DFT results

At the ωB97M-V/SMD//B3LYP-D4 level, the aqueous AlF$_2$(H$_2$O)-OAl(OH)$_2$(H$_2$O) + HF$_2$⁻ reaction (Al–O cleavage, Al$_2$O$_3$ cluster model) (3 additional explicit water molecules, 1 M etchant, pathway in which the metal first binds the incoming group) (remark: this method missed its lab check; includes the metal's uptake of water; the metal may hold too few waters; forms with a further bridge, which can be much lower, were left out) shows a ΔG(separated reactants → product complex) at 25 °C of -60.5 kJ/mol.
At the PBE0-D3(BJ)/SMD//B3LYP-D4 level, the aqueous cleavage of the Si-O bond of Si(OH)3-OH by NH3 (3 further explicit waters, etchant at 1 mol/L, associative path) (remark: this method missed its lab check) shows a ΔG(separated reactants → product complex) at 25 °C of 71.5 kJ/mol.
At the ωB97M-V/C-PCM//B3LYP-D4 level, the aqueous cleavage of the Sn-O bond of SnF3-OSn(OH)3 (a cluster model of SnO2) by H2O2 (keeping its O-O bond) (3 further explicit waters, etchant at 1 mol/L, a path on which the metal first binds the new group) (remark: this method missed its lab check; includes the metal's uptake of water; the metal may hold too few waters; forms with a further bridge, which can be much lower, were left out) shows a ΔG(separated reactants → product complex) at 25 °C of -119.0 kJ/mol.
At the LC-ωPBE-D3(BJ)/SMD//B3LYP-D4 level, the H$_2$O$_2$-induced oxidation in water of the Ga–P linkage in a Ga(OH)$_2$(H$_2$O)–PH$_2$ cluster representing GaP (2 extra explicit H2O, [etchant] = 1 M, multistep oxidation pathway) (remark: this method missed its lab check; includes the metal's uptake of water; the metal may hold too few waters) shows a ΔG(separated reactants → product complex) at 25 °C of -359.1 kJ/mol.
At the ωB97M-V/SMD//B3LYP-D4 level, the Si–O bond-breaking reaction between HF and Si(OH)F$_2$-OH with participation of H$_3$O⁺ under aqueous conditions (3 additional explicit water molecules, 1 M preassociated etchant, associative pathway) (remark: this method missed its lab check) shows a ΔG(separated reactants → product complex) at 25 °C of 8.7 kJ/mol.
According to ωB97M-V/C-PCM//B3LYP-D4, the aqueous cleavage of the Si-Ge bond of Si(GeH3)(OH)2-GeH3 (a cluster model of SiGe) by water (2 further explicit waters, in pure water, associative path) (remark: this method missed its lab check) has a ΔG(separated reactants → product complex) at 25 °C of -80.3 kJ/mol.
According to ωB97M-V/C-PCM//B3LYP-D4, the aqueous cleavage of the Si-Si bond of Si(SiH3)(OH)2-SiH3 (a cluster model of silicon) by OH⁻ (2 further explicit waters, etchant at 1 mol/L, associative path) (remark: this method missed its lab check) has a ΔG(separated reactants → product complex) at 25 °C of -137.1 kJ/mol.
At the PBE0-D3(BJ)/SMD//B3LYP-D4 level, the aqueous GaCl$_2$(H$_2$O)-NHGa(OH)$_2$(H$_2$O) + HF$_2$⁻ reaction (Ga–N cleavage, GaN cluster model) (3 additional explicit water molecules, 1 M etchant, pathway in which the metal first binds the incoming group) (remark: this method missed its lab check; includes the metal's uptake of water; the metal may hold too few waters; forms with a further bridge, which can be much lower, were left out) shows a ΔG(separated reactants → product complex) at 25 °C of -27.5 kJ/mol.
At the ωB97M-V/C-PCM//B3LYP-D4 level, the aqueous cleavage of the Hf-O bond of Hf(OH)3-OHf(OH)3 (a cluster model of HfO2) by HF2⁻ (3 further explicit waters, etchant at 1 mol/L, a path on which the metal first binds the new group) (remark: this method missed its lab check; includes the metal's uptake of water; the metal may hold too few waters; forms with a further bridge, which can be much lower, were left out) shows a ΔG(separated reactants → product complex) at 25 °C of -224.2 kJ/mol.
At the PBE0-D3(BJ)/SMD//B3LYP-D4 level, the aqueous oxidation of the Ge-Si bond of Ge(SiH3)2(OH)-SiH3 (a cluster model of SiGe) by H2O2 with HF (3 further explicit waters, etchant at 1 mol/L, its parts already together, multistep oxidation) (remark: this method missed its lab check) shows a ΔG(separated reactants → product complex) at 25 °C of -413.2 kJ/mol.
At the ωB97M-V/SMD//B3LYP-D4 level, the aqueous cleavage of the Si-O bond of Si(OH)3-OB(OH)2 (a cluster model of borosilicate glass) by H3PO4 with H3O⁺ (3 further explicit waters, etchant at 1 mol/L, its parts already together, associative path) (remark: this method missed its lab check) shows a ΔG(separated reactants → product complex) at 25 °C of 25.1 kJ/mol.
According to PBE0-D3(BJ)/SMD//B3LYP-D4, the breaking of the germanium-germanium bond in Ge(GeH$_3$)(OH)$_2$-GeH$_3$ (a molecular model of germanium) by the HF$_2$⁻ ion in water (with 4 extra explicit water molecules and 1 M etchant, via an associative route) (remark: this method missed its lab check) has a ΔG(separated reactants → product complex) at 25 °C of 21.7 kJ/mol.
According to r2SCAN-D4/SMD//B3LYP-D4, the breaking of the germanium-germanium bond in Ge(OH)F$_2$-GeH$_3$ (a molecular model of germanium) by the OH⁻ ion in water (with 3 extra explicit water molecules and 1 M etchant, via an associative route) (remark: this method missed its lab check) has a ΔG(separated reactants → product complex) at 25 °C of -62.4 kJ/mol.
According to ωB97M-V/C-PCM//B3LYP-D4, water-induced Ga–As bond scission in aqueous Ga(OH)$_2$(H$_2$O)-AsH$_2$ (a molecular model of GaAs) (hydrolysis in pure H₂O, 3 explicit waters in addition to the reactants) (remark: this method missed its lab check; includes the metal's uptake of water; the metal may hold too few waters) has a ΔG(separated reactants → product complex) at 25 °C of 8.2 kJ/mol.
At the ωB97M-V/SMD//B3LYP-D4 level, In silicate In-O scission by HF with H$_3$O⁺ (aqueous, cluster model In(OH)$_2$(H$_2$O)-OSi(OH)$_3$) (1 M pre-complexed etchant, +3 explicit H2O, new metal-ligand bond forms first) (remark: this method missed its lab check; includes the metal's uptake of water; the metal may hold too few waters; forms with a further bridge, which can be much lower, were left out) shows a ΔG(separated reactants → product complex) at 25 °C of -100.2 kJ/mol.
At the LC-ωPBE-D3(BJ)/SMD//B3LYP-D4 level, In-N bond breaking by HF(aq) plus H$_3$O⁺(aq) in InN modeled as an In(OH)$_2$(H$_2$O)-NHIn(OH)$_2$(H$_2$O) cluster (1 M pre-complexed etchant, +3 explicit H2O, new metal-ligand bond forms first) (remark: this method missed its lab check; includes the metal's uptake of water; the metal may hold too few waters; forms with a further bridge, which can be much lower, were left out) shows a ΔG(separated reactants → product complex) at 25 °C of -145.4 kJ/mol.
According to ωB97M-V/C-PCM//B3LYP-D4, Si-O hydrolysis of SiF$_3$-OAl(OH)$_2$(H$_2$O)(aq) by H2O (Al silicate cluster) (extra explicit H2O: 3, medium: pure water, mechanism: associative) (remark: this method missed its lab check; includes the metal's uptake of water; the metal may hold too few waters; forms with a further bridge, which can be much lower, were left out) has a ΔG(separated reactants → product complex) at 25 °C of 9.4 kJ/mol.
At the LC-ωPBE-D3(BJ)/SMD//B3LYP-D4 level, the aqueous cleavage of the Zr-O bond of Zr(OH)3-OZr(OH)3 (a cluster model of ZrO2) by HF with H3O⁺ (3 further explicit waters, etchant at 1 mol/L, its parts already together, a path on which the metal first binds the new group) (remark: this method missed its lab check; includes the metal's uptake of water; the metal may hold too few waters; forms with a further bridge, which can be much lower, were left out) shows a ΔG(separated reactants → product complex) at 25 °C of -159.6 kJ/mol.
According to PBE0-D3(BJ)/SMD//B3LYP-D4, the aqueous cleavage of the Si-N bond of Si(SiH3)2(NH2)-NHSiH3 (a cluster model of silicon-rich nitride) by water (extra explicit H2O: 3, medium: pure water, mechanism: associative) (remark: this method missed its lab check) has a ΔG(separated reactants → product complex) at 25 °C of -22.2 kJ/mol.
At the ωB97M-V/SMD//B3LYP-D4 level, the aqueous cleavage of the Si-Sb bond of SiF3-SbH2 (a cluster model of antimony-doped silicon) by HF (with 3 extra explicit water molecules and 1 M etchant, via an associative route) (remark: this method missed its lab check) shows a ΔG(separated reactants → product complex) at 25 °C of -71.4 kJ/mol.
At the r2SCAN-D4/SMD//B3LYP-D4 level, the aqueous cleavage of the Si-O bond of SiH(GeH3)2-OH (a cluster model of SiGe) by acid hydrolysis with H3O⁺ (3 further explicit waters, etchant at 1 mol/L, associative path) (remark: this method missed its lab check; a structure keeps a stray imaginary mode; probably too high, as the hydronium must stay beside the bond) shows a ΔG(separated reactants → product complex) at 25 °C of 24.9 kJ/mol.
According to ωB97M-V/C-PCM//B3LYP-D4, the aqueous YF$_2$(H$_2$O)-OY(OH)$_2$(H$_2$O) + HF$_2$⁻ reaction (Y–O cleavage, Y$_2$O$_3$ cluster model) (3 additional explicit water molecules, 1 M etchant, pathway in which the metal first binds the incoming group) (remark: this method missed its lab check; includes the metal's uptake of water; the metal may hold too few waters; forms with a further bridge, which can be much lower, were left out) has a ΔG(separated reactants → product complex) at 25 °C of -186.4 kJ/mol.
According to ωB97M-V/C-PCM//B3LYP-D4, the aqueous cleavage of the Si-Si bond of SiH(NH2)2-SiH3 (a cluster model of silicon-rich nitride) by F⁻ (with 3 extra explicit water molecules and 1 M etchant, via an associative route) (remark: this method missed its lab check) has a ΔG(separated reactants → product complex) at 25 °C of -76.6 kJ/mol.
At the PBE0-D3(BJ)/SMD//B3LYP-D4 level, the Si–N bond-breaking reaction of SiH(OH)$_2$-NHSiH$_3$ (a cluster representing silicon nitride) with F⁻ and NH$_4$⁺ in water (3 additional explicit water molecules, 1 M preassociated etchant, associative pathway) (remark: this method missed its lab check) shows a ΔG(separated reactants → product complex) at 25 °C of -13.4 kJ/mol.